DFT results

The (010) face of Al₄P₃As (space group Cm, #8) (3.9 Å thick) was studied in PBE0@PBE, where its calculated band-gap energy equals 3.58 eV.
Ge₂Sc₂Te₅ (space group Cm, #8) was studied in DFT-PBEsol, where its calculated band-gap energy equals 0.68 eV.